Computed values

With DFT-PBEsol, we obtain for KCaBiI6 [P312] a cell volume per atom of 45.0 A^3/atom.
Calculations on TiSi3C4 [Amm2] (+2% biaxial strain in the (001) plane) with DFT-r2SCAN yield a unit-cell parameter a of 3.195 Å, a unit-cell parameter b of 6.441 Å, a lattice constant c of 8.763 Å, a mass density of 3.318 g/cc, a mean nearest-neighbor separation of 1.916 Å and a smallest first-neighbour distance of carbon of 1.894 Å.
Calculations on PtCaSi3 [I4mm, tetragonal] with DFT-r2SCAN yield an electron-phonon resistivity at 300 K of 23.7 uOhm cm.
With r2SCAN+D3(BJ), we obtain for GaCl2Br [C2/m, monoclinic] (4.5 GPa) a distance from Br to its farthest first-shell neighbor of 2.251 Å and a relative volume variation of -20.07 %.
Calculations on AgZnTi4Zr6 [I4/mmm, tetragonal] with PET-MAD-S 1.6 (machine-learned potential) yield a compression modulus of 88 GPa.
With PBEsol+DMFT, we obtain for PdAu2Cr [P4/mmm, tetragonal] a largest lasting magnetic moment of any d shell in the paramagnetic regime of 4.374 μB and a largest unscreened (instantaneous) d-shell local moment of 4.453 μB.
With rVV10, we obtain for HgB2C8N8 [P-3m1, trigonal] (biaxially strained by +1.5% in the (0001) plane) (remark: without LO-TO splitting) a highest Γ-point phonon frequency of 2258 cm^-1.
With DFT-PBEsol, we obtain for Zn4Cs2Rb2As3P [Cm, monoclinic] a compression modulus of 35 GPa.
Calculations on V3TiC2P2 [P3m1, trigonal] with DFT-r2SCAN yield a density of states within about 0.2 eV of the Fermi energy of 0.358 states/eV per atom.
Calculations on hexagonal ZrO [P-62m, hexagonal] (uniaxial strain ε = +0.8% along [1-100]) with DFT-r2SCAN yield an average strain perpendicular to the loading direction of -0.194 %.
With DFT-PBEsol, we obtain for MgZnO2 [P63mc] a cell volume per atom of 11.8 A^3/atom.
Calculations on Al4GaAs2Sb3 [I-4m2, tetragonal] with DFT-PBEsol yield a hole effective mass (harmonic mean over directions) of 0.165 m₀, a Voigt–Reuss–Hill shear modulus of 32.12 GPa, a polycrystalline Young's modulus (Hill) of 81.59 GPa, a second-order elastic constant C11 of 108.5 GPa and a second-order elastic constant C12 of 25.01 GPa.
With DFT-PBEsol, we obtain for Zn2SnPbSb4 [I-4] (at 6 GPa) a cell volume per atom of 28.6 A^3/atom.
With DFT-r2SCAN, we obtain for Ge2ZrTiO8 [Imm2, orthorhombic] a cell volume per atom of 10.5 A^3/atom.
With DFT-r2SCAN, we obtain for MoTa5N6 [P-6, hexagonal] a ρ_ab (phonon-limited, 300 K) of 65.71 uOhm cm, a phonon contribution to the c-axis resistivity at 300 K of 70.06 uOhm cm, an electron-phonon mass enhancement parameter λ of 0.426 and a mean free path of electrons at 300 K of 4.441 nm.
Calculations on Ag5F4Br [I4/m, tetragonal] with DFT-HSE06 yield an enthalpy of formation of -0.96 eV/atom.